Simulation summary

We ran TASK on Al$_{4}$AuCuSc$_{6}$ (#139) and found that its D(E) averaged from about 0.4 eV below to about 0.4 eV above E$_{F}$ is 0.519 states/eV per atom.
When Sc$_{4}$CSeS$_{2}$ (#74) (Imma order with 46% unlike pairs) is calculated with GGA-PBEsol, the D(E) averaged from about 0.4 eV below to about 0.4 eV above E$_{F}$ is 0.324 states/eV per atom and the ΔE vs. Cmmm order is 62.50 meV per atom.